Simulation summary

Hf3 Pt1 S3 Se5 [P3m1], +2% biaxial strain in the (0001) plane, other dimensions held by r²SCAN+rVV10 → E(ε) − E(0) 9.881 meV atom⁻¹, mean in-plane stress (negative in compression) 3.280 GPa
V3 W5 [Im-3m], +0.75% biaxial strain in the (110) plane by DFT-PBEsol (remark: without LO-TO splitting) → highest phonon wavenumber at q = 0 (without LO–TO splitting) 302 cm^-1
beta-InSe, +0.5% uniaxial strain along [11-20] by rVV10 → lowest optical phonon frequency at Γ (imaginary shown as negative) 16.37 cm^-1
Au2 Ir1 [I4/mmm] by DFT-PBEsol → net magnetization 0.1 μB per atom